DFT results

## amorphous 2:1:3 indium-gallium-zinc oxide, Zn atom (bonded to 4 O at 1.88 to 2.17 Å), quenched sample no. 2, free of defects
HSE06 on r2SCAN geometries results
remark: such values missed their lab check; a learned potential made the glass
⁶⁷Zn C_Q: -33.6 MHz

## amorphous ternary oxide containing indium and zinc in a mole ratio of 1 to 3, Zn atom (neighbours O at 1.91, 1.94, 1.96 and 1.98 Å; nearest metal Zn at 2.91 Å; 2.41 Å from the defect) at interstitial H (charge +1; as a hydroxyl; nearest metals Zn at 2.4 Å, Zn at 2.4 Å, Zn at 2.5 Å, Zn at 2.9 Å and Zn at 2.9 Å)
HSE06 on r2SCAN geometries results
remark: such values missed their lab check; a learned potential made the glass
⁶⁷Zn C_Q: 7.8 MHz
EFG tensor asymmetry: 0.43

## InGaZnO4 (amorphous, low density, 5.24 g/cm³), Zn atom (bonded to 4 O; 2.14 Å from the defect) at an O vacancy (charge 0; the missing O was bonded to 2 In and 2 Zn; nearest metals In at 1.7 Å, Zn at 1.9 Å, In at 2.1 Å, Zn at 2.1 Å and Ga at 3.4 Å)
HSE06 on r2SCAN geometries results
remark: such values missed their lab check; a learned potential made the glass
⁶⁷Zn C_Q: 35.6 MHz

## amorphous 2:1:2 indium-gallium-zinc oxide, Zn atom (bonded to 4 O; 3.88 Å from the defect) at an O vacancy (charge 0; the missing O was bonded to 3 In and 1 Ga; nearest metals Ga at 1.6 Å, In at 1.9 Å, In at 2.4 Å, In at 2.4 Å and Ga at 3.5 Å)
LAK on r2SCAN geometries results
remark: such values missed their lab check; a learned potential made the glass
⁶⁷Zn C_Q: 18.7 MHz

## amorphous ternary oxide containing gallium and zinc in a mole ratio of 1 to 5, Zn atom (bonded to 4 O; 2.27 Å from the defect) at an O vacancy (charge +2; the missing O was bonded to 4 Zn; nearest metals Zn at 2.1 Å, Zn at 2.3 Å, Zn at 2.3 Å, Zn at 2.4 Å and Zn at 2.9 Å)
HSE06 on r2SCAN geometries results
remark: such values missed their lab check; a learned potential made the glass
⁶⁷Zn C_Q: -29.8 MHz

## amorphous 1:1:4 indium-gallium-zinc oxide, Zn atom (bonded to 4 O; 3.86 Å from the defect) at an O vacancy (charge 0; the missing O was bonded to 1 Ga and 3 Zn; nearest metals Zn at 1.5 Å, Ga at 1.6 Å, Zn at 2.2 Å, Zn at 2.6 Å and Zn at 2.8 Å)
r2SCAN results
remark: such values missed their lab check; a learned potential made the glass; includes a lasting rearrangement of the glass
⁶⁷Zn C_Q: 10.6 MHz
EFG tensor asymmetry: 0.61

## amorphous ternary oxide containing gallium and zinc in a mole ratio of 1 to 2, Zn atom (bonded to 4 O; 3.22 Å from the defect) at interstitial H (charge -1; as a hydroxyl; nearest metals Zn at 2.5 Å, Zn at 2.7 Å, Zn at 2.8 Å, Ga at 2.9 Å and Ga at 3.0 Å)
HSE06 on r2SCAN geometries results
remark: such values missed their lab check; a learned potential made the glass; it may ionize in a larger cell; metals trap two of the electrons, and in HSE06 such forms are almost never as stable as charge +1
⁶⁷Zn C_Q: 17.7 MHz

## amorphous ternary oxide containing gallium and zinc in a mole ratio of 1 to 1, Zn atom (bonded to 4 O; 3.68 Å from the defect) at an O vacancy holding two H (charge 0; as two H on metals; the missing O was bonded to 2 Ga and 2 Zn; nearest metals Ga at 1.9 Å, Zn at 2.3 Å, Zn at 2.7 Å, Zn at 3.0 Å and Ga at 3.0 Å)
r2SCAN results
remark: such values missed their lab check; a learned potential made the glass; the sign means little, as η is near 1
⁶⁷Zn C_Q: 14.5 MHz
EFG tensor asymmetry: 0.93

## amorphous 2:3:1 indium-gallium-zinc oxide, Zn atom (bonded to 3 O; to 4 O without the defect; 2.48 Å from the defect) at an O vacancy holding one H (charge +1; as H on metal; the missing O was bonded to 2 In, 1 Ga and 1 Zn; nearest metals Ga at 1.8 Å, In at 2.1 Å, Zn at 2.5 Å, In at 2.5 Å and In at 3.6 Å)
r2SCAN results
remark: such values missed their lab check; a learned potential made the glass
⁶⁷Zn C_Q: 50.6 MHz
EFG tensor asymmetry: 0.42

## amorphous In-Ga-Zn oxide (In:Ga:Zn = 1:3:6), Zn atom (bonded to 4 O at 1.91 to 2.15 Å), defect-free, quenched sample 2
LAK on r2SCAN geometries results
remark: such values missed their lab check; a learned potential made the glass
⁶⁷Zn C_Q: 49.5 MHz

## amorphous 1:2:1 indium-gallium-zinc oxide, Zn atom (bonded to 4 O at 1.85 to 2.05 Å), quenched sample no. 4, free of defects
LAK on r2SCAN geometries results
remark: such values missed their lab check; a learned potential made the glass; the sign means little, as η is near 1
⁶⁷Zn C_Q: 23.3 MHz

## amorphous 5:1:6 indium-gallium-zinc oxide, Zn atom (bonded to 5 O at 2.00 to 2.14 Å), quenched sample no. 4, free of defects
HSE06 on r2SCAN geometries results
remark: such values missed their lab check; a learned potential made the glass
⁶⁷Zn C_Q: -12.6 MHz

## amorphous 4:1:1 indium-gallium-zinc oxide, Zn atom (bonded to 4 O; 2.44 Å from the defect) at an O vacancy (charge +2; the missing O was bonded to 1 In, 1 Ga and 2 Zn; nearest metals In at 2.3 Å, Zn at 2.4 Å, Zn at 2.5 Å, Ga at 3.1 Å and Zn at 3.2 Å)
LAK on r2SCAN geometries results
remark: such values missed their lab check; a learned potential made the glass; includes a lasting rearrangement of the glass
⁶⁷Zn C_Q: -30.1 MHz

## amorphous In-Ga-Zn oxide (In:Ga:Zn = 10:1:1), Zn atom (bonded to 4 O; 3.44 Å from the defect) at interstitial H (charge -1; as a hydroxyl; nearest metals In at 2.5 Å, In at 2.6 Å, In at 2.8 Å, In at 2.8 Å and Zn at 3.4 Å)
r2SCAN results
remark: such values missed their lab check; a learned potential made the glass; it may ionize in a larger cell; metals trap two of the electrons, and in HSE06 such forms are almost never as stable as charge +1; the sign means little, as η is near 1
⁶⁷Zn C_Q: -17.4 MHz
EFG tensor asymmetry: 0.91

## amorphous 2:1:1 indium-gallium-zinc oxide, Zn atom (bonded to 4 O; 3.10 Å from the defect) at interstitial H (charge -1; as H on metal; nearest metals In at 1.8 Å, In at 2.3 Å, Zn at 2.4 Å, Zn at 3.0 Å and Zn at 3.1 Å)
LAK on r2SCAN geometries results
remark: such values missed their lab check; a learned potential made the glass; usually not the lowest form at this charge
⁶⁷Zn C_Q: 21.0 MHz

## amorphous 1:1:2 indium-gallium-zinc oxide, Zn atom (bonded to 4 O at 1.96 to 2.08 Å), quenched sample no. 1, free of defects
HSE06 on r2SCAN geometries results
remark: such values missed their lab check; a learned potential made the glass
⁶⁷Zn C_Q: -14.0 MHz

## amorphous 3:1:1 indium-gallium-zinc oxide, Zn atom (bonded to 4 O at 2.00 to 2.03 Å), quenched sample no. 2, free of defects
LAK on r2SCAN geometries results
remark: such values missed their lab check; a learned potential made the glass; the sign means little, as η is near 1
⁶⁷Zn C_Q: 12.7 MHz

## amorphous ternary oxide containing indium and zinc in a mole ratio of 1 to 1, Zn atom (bonded to 4 O at 1.97 to 2.06 Å), quenched sample no. 1, free of defects
HSE06 on r2SCAN geometries results
remark: such values missed their lab check; a learned potential made the glass
⁶⁷Zn C_Q: 19.9 MHz

## amorphous 5:1:3 indium-gallium-zinc oxide, Zn atom (bonded to 5 O; to 4 O without the defect; 2.63 Å from the defect) at interstitial H (charge -1; as a hydroxyl; nearest metals Zn at 2.5 Å, Zn at 2.6 Å, Zn at 2.6 Å, In at 2.9 Å and In at 2.9 Å)
LAK on r2SCAN geometries results
remark: such values missed their lab check; a learned potential made the glass; metals trap two of the electrons, and in HSE06 such forms are almost never as stable as charge +1; includes a lasting rearrangement of the glass; the sign means little, as η is near 1
⁶⁷Zn C_Q: 8.0 MHz

## amorphous 3:1:2 indium-gallium-zinc oxide, Zn atom (bonded to 5 O; to 3 O without the defect; 2.31 Å from the defect) at interstitial H (charge +1; as a hydroxyl; nearest metals Zn at 2.3 Å, Zn at 2.3 Å, In at 2.6 Å, In at 2.9 Å and In at 3.0 Å)
LAK on r2SCAN geometries results
remark: such values missed their lab check; a learned potential made the glass
⁶⁷Zn C_Q: 31.7 MHz

## amorphous 4:2:3 indium-gallium-zinc oxide, Zn atom (bonded to 4 O; to 5 O without the defect; 2.43 Å from the defect) at an O vacancy holding one H (charge +1; as H on metal; the missing O was bonded to 3 In and 1 Zn; nearest metals In at 2.1 Å, In at 2.3 Å, Zn at 2.4 Å, In at 2.7 Å and Zn at 3.1 Å)
HSE06 on r2SCAN geometries results
remark: such values missed their lab check; a learned potential made the glass
⁶⁷Zn C_Q: 38.9 MHz

## amorphous ternary oxide containing indium and zinc in a mole ratio of 1 to 5, Zn atom (bonded to 4 O; 2.90 Å from the defect) at an O vacancy (charge +2; the missing O was bonded to 4 Zn; nearest metals Zn at 1.7 Å, Zn at 2.1 Å, Zn at 2.9 Å, Zn at 2.9 Å and Zn at 3.0 Å)
LAK on r2SCAN geometries results
remark: such values missed their lab check; a learned potential made the glass
⁶⁷Zn C_Q: 28.2 MHz

## amorphous 1:3:2 indium-gallium-zinc oxide, Zn atom (bonded to 4 O at 1.92 to 2.00 Å), quenched sample no. 3, free of defects
r2SCAN with semicore states results
remark: such values missed their lab check; a learned potential made the glass
⁶⁷Zn C_Q: 19.9 MHz

## amorphous In-Zn oxide (In:Zn = 1:2), Zn atom (bonded to 4 O; 3.78 Å from the defect) at an O vacancy (charge 0; the missing O was bonded to 2 In and 2 Zn; nearest metals Zn at 1.7 Å, In at 1.8 Å, In at 2.1 Å, Zn at 2.9 Å and Zn at 3.5 Å)
r2SCAN results
remark: such values missed their lab check; a learned potential made the glass; it may ionize in a larger cell
⁶⁷Zn C_Q: 19.1 MHz
EFG tensor asymmetry: 0.54